Computed values

Crystal & Functional & Remark & Result \\
\hline
Cu(111)/LaP(100) & r2SCAN+rVV10 with HSE06 band edges & this method failed a lab check: a barrier's change between two metals on one substrate & E_c − E_F at the interface -0.43 eV; E_F − E_v at the interface 0.50 eV \\
NiTe2(0001)/Mg4Ta2O9(0001) & r2SCAN+rVV10 with HSE06 band edges & this method failed a lab check: a barrier's change between two metals on one substrate & E_c − E_F at the interface 3.98 eV; E_F − E_v at the interface 1.91 eV \\
3C-SiC(110) with a ScRh3 overlayer & r2SCAN with HSE06 band edges & this method failed its lab check & E_c − E_F at the interface 0.61 eV; E_F − E_v at the interface 1.61 eV \\
Pm-3m ScAl3(110) on P-3m1 CaMg2N2(10-11) & r2SCAN+rVV10 with HSE06 band edges & this method failed a lab check: a barrier's change between two metals on one substrate & E_c − E_F at the interface 1.10 eV; E_F − E_v at the interface 2.21 eV \\
GaN(10-10) with a VIr3 overlayer & r2SCAN with HSE06 band edges & this method failed its lab check & E_c − E_F at the interface 1.03 eV; E_F − E_v at the interface 2.12 eV \\
I4/mcm CuAl2(110) on Pnna BiNbO4(010) & r2SCAN+rVV10 with HSE06 band edges & this method failed a lab check: a barrier's change between two metals on one substrate & E_c − E_F at the interface 1.54 eV; E_F − E_v at the interface 2.60 eV \\
RhTe(10-10)/cubic La2O3(110) & r2SCAN+rVV10 with HSE06 band edges & this method failed a lab check: a barrier's change between two metals on one substrate & E_c − E_F at the interface 2.90 eV; E_F − E_v at the interface 2.02 eV \\
Cu(111)/fluorite-structured ThO2(111) interface & r2SCAN+rVV10 with HSE06 band edges & - & E_c − E_F at the interface 2.42 eV \\
Pd2Ga on Ge(111) & r2SCAN with HSE06 band edges & this method failed its lab check & E_c − E_F at the interface 0.67 eV; E_F − E_v at the interface -0.01 eV \\
P63/mmc ZrNi3(10-11) on R-3m Th3N4(0001) & r2SCAN+rVV10 with HSE06 band edges & this method failed a lab check: a barrier's change between two metals on one substrate & E_c − E_F at the interface 0.57 eV; E_F − E_v at the interface 1.66 eV \\
Pnma NiGe(011) on R-3 SbI3(0001) & r2SCAN+rVV10 with HSE06 band edges & this method failed a lab check: a barrier's change between two metals on one substrate & E_c − E_F at the interface 0.51 eV; E_F − E_v at the interface 1.68 eV \\
P-3m1 PtSe2(0001) on R-3m MgB9N(0001) & r2SCAN+rVV10 with HSE06 band edges & this method failed a lab check: a barrier's change between two metals on one substrate & E_c − E_F at the interface 1.27 eV; E_F − E_v at the interface 1.08 eV \\
Ni2In3(10-10)/CaAl4O7(100) & r2SCAN+rVV10 with HSE06 band edges & this method failed a lab check: a barrier's change between two metals on one substrate & E_c − E_F at the interface 2.12 eV; E_F − E_v at the interface 3.76 eV \\
a-Hf0.8Nb0.2O2.1/GaN interface & r2SCAN with hybrid band edges & a learned potential made the glass; this method failed a lab check: barrier for electrons & conduction band offset (insulator minus the semiconductor) 1.456 eV \\
Zr9S2(110)/KTaO3(110) & r2SCAN+rVV10 with HSE06 band edges & this method failed a lab check: a barrier's change between two metals on one substrate & E_c − E_F at the interface -0.24 eV; E_F − E_v at the interface 3.67 eV \\
NbP(001)/Bi2TeO6(010) & r2SCAN+rVV10 with HSE06 band edges & this method failed a lab check: a barrier's change between two metals on one substrate & E_c − E_F at the interface 0.29 eV; E_F − E_v at the interface 2.67 eV \\
P-6m2 MoP(10-10) on P42/mnm NiF2(110) & r2SCAN+rVV10 with HSE06 band edges & this method failed a lab check: a barrier's change between two metals on one substrate & E_c − E_F at the interface 2.59 eV; E_F − E_v at the interface 3.40 eV \\
Fd-3m LaRu2(100) on Fm-3m SrTe(100) & r2SCAN+rVV10 with HSE06 band edges & this method failed a lab check: a barrier's change between two metals on one substrate & E_c − E_F at the interface 0.47 eV; E_F − E_v at the interface 1.73 eV \\
PtSi(100)/SiC2N4(111) & r2SCAN+rVV10 with HSE06 band edges & this method failed a lab check: a barrier's change between two metals on one substrate & E_c − E_F at the interface 2.64 eV; E_F − E_v at the interface 2.92 eV \\
InP(100) with a ScNiGa2 overlayer & r2SCAN with HSE06 band edges & this method failed its lab check & E_c − E_F at the interface 0.34 eV; E_F − E_v at the interface 0.99 eV \\
AlGaN2(000-1) with a Ga overlayer & r2SCAN with HSE06 band edges & this method failed its lab check & E_c − E_F at the interface 1.88 eV; E_F − E_v at the interface 2.30 eV \\
SiGe(100) with a La3Se4 overlayer & r2SCAN with HSE06 band edges & this method failed its lab check & E_c − E_F at the interface 0.38 eV; E_F − E_v at the interface 0.66 eV \\
Al(111)/Ti-terminated tetragonal perovskite-structured PbTiO3(100) interface & r2SCAN+rVV10 with HSE06 band edges & - & E_c − E_F at the interface 0.36 eV \\
c-BN(001) with a V3B2 overlayer & r2SCAN with HSE06 band edges & this method failed its lab check & E_c − E_F at the interface 3.12 eV; E_F − E_v at the interface 2.66 eV \\
Sc2C(01-11)/Li2ZrF6(10-10) & r2SCAN+rVV10 with HSE06 band edges & this method failed a lab check: a barrier's change between two metals on one substrate & E_c − E_F at the interface 0.80 eV; E_F − E_v at the interface 8.19 eV \\
InAs(100) with a Tl overlayer & r2SCAN with HSE06 band edges & this method failed a lab check: a barrier's change between two contacts on one III–V crystal; this method failed a lab check: a barrier's change between two nitrides or other such compounds on Si or Ge & E_c − E_F at the interface -0.18 eV; E_F − E_v at the interface 0.43 eV \\
H-terminated diamond(111) with a TiAl2 overlayer & r2SCAN with HSE06 band edges & this method failed its lab check & E_c − E_F at the interface 4.80 eV; E_F − E_v at the interface 0.49 eV \\
W(110)/HfO2(100) (polar orthorhombic hafnia type) interface & r2SCAN+rVV10 with HSE06 band edges & - & E_c − E_F at the interface 1.87 eV \\
Si(100) with a VGe2 overlayer & r2SCAN with HSE06 band edges & - & E_c − E_F at the interface 0.50 eV; E_F − E_v at the interface 0.61 eV \\
CdTe(110) with a VRh overlayer & r2SCAN with HSE06 band edges & this method failed its lab check & E_c − E_F at the interface 0.26 eV; E_F − E_v at the interface 0.98 eV \\
Ni3Si on CdTe(001) & r2SCAN with HSE06 band edges & this method failed its lab check & E_c − E_F at the interface 0.20 eV; E_F − E_v at the interface 1.05 eV \\
TiAl2 on Ge(001) & r2SCAN with HSE06 band edges & this method failed its lab check & E_c − E_F at the interface 0.31 eV; E_F − E_v at the interface 0.34 eV \\